Simulation summary

compound; space group; system; method; remark; work function [eV]
tetragonal Rh-Cu-In compound RhCu2In(1 0 0) surface; I-4m2; 7.8 Å film; LDA; -; 4.52
La-Rh-Ga compound LaRhGa; -; (10-10) surface slab, about 12 Å thick (on the ordered crystal's own axes), with Y for the outermost La; HSE12s; -; 3.02
MgRhPdZn; F-43m; (110) surface, 6.4 Å film; r2SCAN+SOC; -; 4.41
Ag-Al compound Ag5Al; -; (10-10) surface slab, about 9 Å thick ({11-20} on the underlying hexagonal axes), with Au for the outermost Ag; vdW-DF-C09; -; 4.96
tetragonal Y-Pd-Al compound YPd5Al2(1 0 0) surface; I4/mmm; 4.1 Å film; HSE06; -; 4.10
rhombohedral V-Mo-Al compound V2Mo2Al3(0001) surface; R-3m; 12.3 Å film; PBEsol+SOC; -; 4.37
orthorhombic Mg-La-Al compound MgLa3Al(0 0 1) surface; Cmcm; 5.4 Å film; HSE12; -; 3.06
delafossite AgAlO2; R-3m; (10-10) surface, 6.7 Å film; TASK; -; 5.23
Sr-Al compound SrAl; -; (10-10) surface slab, about 12 Å thick, with In for the outermost Al; r2SCAN; -; 2.91
CrRh2; Cmcm; (001) surface, 10.5 Å film; r2SCAN; -; 4.96
tetragonal GaAl2AsSb2(1 0 0) surface; I-4m2; 6.4 Å film; PBEsol+D3(BJ); doubtful; 4.86
orthorhombic Ti6CO2(0 0 1) surface; Pnnm; 17.8 Å film; r2SCAN; -; 3.14